Computed values

Formula, Symmetry, System, Method, Remark, Result
trigonal WSiC2, No. 156, "(10-10) in-plane biaxial strain of +2.4%, no out-of-plane cell relaxation", DFT (PBE), -, "density of states within about 0.2 eV of the Fermi level 0.369 states/eV per atom; energy relative to the unstrained cell 22.68 meV/atom; mean in-plane stress, positive in tension 12.38 GPa"
trigonal ordered Ge1.5Si0.5C, No. 156, external pressure of 2 GPa, TPSS, -, density of states within about 0.2 eV of the Fermi level 0.287 states/eV per atom
rock-salt indium phosphide, -, -, DFT (r2SCAN), -, density of states within about 0.2 eV of the Fermi level 0.495 states/eV per atom; mean Fermi velocity 7.051 10⁵ m/s; energy relative to the zinc blende structure 274.0 meV/atom
B2 AlIr, -, -, DFT (PBEsol), doubtful, density of states within about 0.2 eV of the Fermi level 0.238 states/eV per atom